First-principles data

| crystal | symmetry | system | theory | remark | result |
|---|---|---|---|---|---|
| HfZrO<sub>4</sub> (hafnium zirconate) | Pc | Cr<sub>Hf</sub> center, polar orthorhombic phase, Hf and Zr in alternate (001) planes, charge +1, spin 1/2, about C1 symmetry, nucleus: Hf with 7 O at 2.09 to 2.26 Å, 3.55 Å from the atom with the most spin | r2SCAN on HSE06 geometries | may be spin-contaminated | N↑ − N↓ in the atom's Voronoi cell 0.004 electrons |
| gas-phase dissociation Co(vtms)(CO)(NO) → Co(vtms)(CO) + NO | - | vtms: vinyltrimethylsilane | r2SCAN-D4//ωB97X-D3(BJ) | not checked against measurements | BDE at 0 K 2.47 eV |
| GaN (gallium mononitride) | - | As<sub>N</sub>-F<sub>N</sub> associate, charge +1, spin 1/2, about C1 symmetry, nucleus: F with 3 Ga at 1.99 to 2.29 Å, part of the defect, 2.54 Å from the atom with the most spin | r2SCAN on HSE06 geometries | this charge is never the stable one; in a test radical the isotropic part was over 25% off the all-electron value | isotropic ¹⁹F hyperfine coupling constant 927 MHz; anisotropic hf coupling A<sub>aniso</sub> of ¹⁹F (A∥ = A<sub>iso</sub> + 2A_aniso) 102 MHz |
| monoclinic HfO2 | P21/c | F on O's site next to Ti on Hf's site, charge -1, spin 1, on the O site with 3 Hf at a mean 2.08 Å, about C1 symmetry, nucleus: F with 2 Hf at 2.10 to 2.22 Å and 1 Ti at 2.22 Å, part of the defect, 2.22 Å from the atom with the most spin | PBEsol on HSE06 geometries | in a test radical the isotropic part was over 25% off the all-electron value | isotropic ¹⁹F hyperfine coupling constant -3.17 MHz; anisotropic hf coupling A<sub>aniso</sub> of ¹⁹F (A∥ = A<sub>iso</sub> + 2A_aniso) 5.80 MHz |